Simulation summary

Formula  Space group  System  Functional  Remark  Result
Pt₂PdB  Cmcm  (100) face, d_slab = 8.4 Å  vdW-DF2  -  density of states within about 0.2 eV of the Fermi level 0.543 states/eV per atom
Ni₄Au₂Sn₇  C2/m  (100) face, d_slab = 13.2 Å  r2SCAN+rVV10  -  calculated band gap 0.00 eV
Ca₂Ga₇Ge  P4̄m2  neutral native Ga interstitial (Gaᵢ), 30-atom supercell, referenced to the pure elements  DFT-r2SCAN  -  formation energy 2.25 eV
Ga8Se3S5  P1  neutral Ga vacancy (site 1 of 8), 32-atom cell  PBEsol+D3  doubtful  net spin moment of the cell 0.916 μB
ZrPt2Ag  I4/mmm  Ir substituting for Pt, 1 in 16  DFT-r2SCAN  -  lattice constant a 4.121 Å; lattice constant c 7.903 Å; mean distance from the doped site to its 12 nearest neighbours 2.862 Å; change in volume per atom -0.100 %
V₂Pt₃S₃Se₇  -  neutral Se-site vacancy (v(Se)) (site 6 of 7) in a sheet, calculated in a cell of 30 atoms  GAM  doubtful: the moment doesn't fit the electron count, so bands are partly filled on this k-mesh  net spin moment of the cell 2.165 μB; largest spin moment on one atom 1.462 μB
Mg4Pd5Bi  P4/mmm  (110) surface, 9.1 Å film  DFT-PBEsol  -  surface energy 1.07 J/m²
PNO  P3₂  Si-for-P substitution (SiP), 1/18 substitution  PBEsol+D3  doubtful: it includes the strain energy of another functional's geometry  substitution energy -0.11 eV
Mn₅Al₈  R3m  Co-for-Al substitution (CoAl) (next to 8 Al and 4 Mn), 1/16 substitution  DFT-PBEsol  doubtful  density of states within about 0.4 eV of the Fermi level 0.725 states/eV per atom; spin polarisation near the Fermi level -12.08 %; net spin moment of the cell 3.488 μB; largest spin moment on one atom 1.368 μB
IrFe4Ru4  I4/mmm  -  DFT-r2SCAN  -  density of states within about 0.4 eV of the Fermi level 0.995 states/eV per atom; spin polarisation near the Fermi level -0.49 %; largest spin moment on one atom 3.015 μB
IrZn₈  I4/mmm  (100) face, d_slab = 16.3 Å  DFT-r2SCAN  -  surface energy 1.01 J/m²
Hf₃VSe₆Te₂  Pm  2D sheet, layer count 1  rVV10  -  density of states within about 0.2 eV of the Fermi level 0.441 states/eV per atom; spin polarisation near the Fermi level 75.99 %; largest spin moment on one atom 1.434 μB
BaAuSn  -  thin film exposing the (100) face, around 10 Å in thickness, indices relative to the ordered structure's axes, outermost Sn exchanged for Sb  DFT-PBEsol  -  work function 3.18 eV
Ca₂GeS₄  Ama2  -  vdW-DF-cx  -  calculated widest gap near the Fermi level 2.491 eV; calculated gap between filled and empty levels 2.491 eV
Au4InSn2  Pbam  Ag substituting for Au (next to 2 Au, 2 In and 3 Sn), 1 in 16  DFT-r2SCAN  -  lattice constant a 7.659 Å; lattice constant b 10.37 Å; lattice constant c 4.021 Å; mean distance from the doped site to its 7 nearest neighbours 2.903 Å; change in volume per atom 0.061 %
FrAg₃S₂  P3̄m1  Se-for-S substitution (SeS), 1/12 substitution  DFT-r2SCAN  -  lattice constant a 5.939 Å; lattice constant c 6.413 Å; mean distance from the doped site to its 3 nearest neighbours 2.494 Å; change in volume per atom 0.783 %
IrCu₃  P6₃/mmc  -  DFT-PBEsol  -  density of states within about 0.4 eV of the Fermi level 0.910 states/eV per atom
La₄RuAu  C2/c  (110) face, d_slab = 13.9 Å  DFT-PBEsol  -  density of states within about 0.2 eV of the Fermi level 1.078 states/eV per atom
TiCo₂Al  Imm2  -  PBEsol+SOC  -  density of states within about 0.2 eV of the Fermi level 0.635 states/eV per atom
CaAl₂Se₄  I422  -  DFT-PBEsol  -  electron effective mass 0.37 electron masses
In₂Al₃P₅  R3m  (112̄0) face, d_slab = 6.0 Å  HSEsol  -  calculated smallest direct gap 1.278 eV
Ti2TaAl3  Cmmm  (010) surface, 11.9 Å film  HISS  -  work function 4.05 eV
PbSnS₂  C2/m  -  DFT-r2SCAN  -  volume 25.6 Å³ per atom
Fe₃Pd₄Ni  I4/mmm  -  DFT-PBEsol  -  lattice constant a 3.775 Å; lattice constant c 14.68 Å; density 10.35 g/cm³; mean distance to the nearest neighbour 2.628 Å; mean distance from Ni to its 12 nearest neighbours 2.641 Å